Calculated properties

trigonal I1 Te2 Zr2 (space group P-3m1, no. 164) was studied in r²SCAN+D4, where its atomic volume equals 28.3 A^3/atom.

hexagonal As1 Co3 Mn2 (space group P63/mmc, no. 194) was studied in r2SCAN (remark: the magnetic order is undecided), where its net spin moment equals 0.00 μB/atom.

Within r2SCAN, tetragonal S1 V2 (space group P4/nmm, no. 129) is found to have a calculated energy gap of 0.00 eV.

Na3TeF (space group Pm-3m) was studied in HSE06, where its calculated energy gap equals 3.28 eV.